Calculated properties

Crystal; Symmetry; System; Theory; Remark; Result
PdFe3Ti4; P4/mmm; Ru atom occupying a Fe lattice site (site 1 of 3), 1 in every 12 substituted; r2SCAN; doubtful; "average DOS within approximately ±0.4 eV of the Fermi level 0.726 states/eV per atom; degree of spin polarisation around EF -3.17 %; cell spin magnetic moment 5.14 μB; maximum local spin moment 2.013 μB"
Pd4Hf3Ge2Si2; C2/m; -; r²SCAN+SOC; -; average DOS within approximately ±0.4 eV of the Fermi level 0.297 states/eV per atom
TaIrSi; Pnma; Ag substituting for Ir, 12.5% Ag; r2SCAN; -; average DOS within approximately ±0.4 eV of the Fermi level 0.337 states/eV per atom
Al4Ga3MgBa2; P-4m2; -; r²SCAN+SOC; -; average DOS within approximately ±0.4 eV of the Fermi level 0.254 states/eV per atom
Rh2InSi; P4/mmm; -; r2SCAN; -; average DOS within approximately ±0.4 eV of the Fermi level 0.297 states/eV per atom
Pd5ScS; P4/mmm; neutral Sc interstitial, 28-atom supercell; HSE12; -; average DOS within approximately ±0.4 eV of the Fermi level 0.218 states/eV per atom
Rh2Mg2Sr; I4/mmm; Ca atom occupying a Mg lattice site, 25% Ca-doped; LAK; -; average DOS within approximately ±0.4 eV of the Fermi level 0.524 states/eV per atom
Ti3MgC; Pm-3m; Sn atom occupying a Mg lattice site, 1 in every 8 substituted; optB86b-vdW; -; average DOS within approximately ±0.4 eV of the Fermi level 0.663 states/eV per atom
MnLaGe; P4/nmm; neutral Mn monovacancy, 24-atom supercell; HSEsol; doubtful: the result may owe much to the strain of another method's geometry; "average DOS within approximately ±0.4 eV of the Fermi level 0.551 states/eV per atom; degree of spin polarisation around EF -20.68 %"
AlIn5As3Sb3; Amm2; Sn atom occupying an As lattice site (next to 6 In), 1 in every 12 substituted; HSE06; -; average DOS within approximately ±0.4 eV of the Fermi level 0.305 states/eV per atom
Nb2Ta4Si2C7P; P3m1; long dopant–dopant distance; HSE06; -; average DOS within approximately ±0.4 eV of the Fermi level 0.349 states/eV per atom
Bi4Ti3Ca; Fmmm; Ta atom occupying a Ti lattice site (site 2 of 2), 1 in every 12 substituted; PBEsol; -; average DOS within approximately ±0.4 eV of the Fermi level 0.504 states/eV per atom